Simulation summary

## pristine Cu(111) compared to a-TiO₂ with a surface OH density of 4.1 per nm², initial uptake of tetraisopropoxohafnium with no inhibitor, P_prec = 10 Pa
transition-state theory on optB88-vdW//r2SCAN+rVV10 (no better than guessing on published processes) results
remark: r2SCAN+rVV10 missed its lab check on sticking probabilities; first steps on ideal surfaces, not a film's selectivity; one patch of a glass that a learned potential made; this approach missed its lab check on selectivity; uptake on Cu(111) may be too high; uptake on TiO2 may be too high
log10 of the uptake rate on Cu(111) over that on TiO2 (150 °C): 0.0